oxygen vacancy near the a-Al2O3/a-SiO2 interface, 2.1 Å into the amorphous Al2O3 from interface 1, at a site bonded to 3 Al | HSE06 hybrid DFT (remark: one site in one model; shallow levels aren't counted; a lower structure may be missing) | lowest-formation-energy charge state with the Fermi level at the valence band edge of amorphous Al2O3: 2 e | equilibrium charge state at EF = EC in a-Al2O3: 0.00 e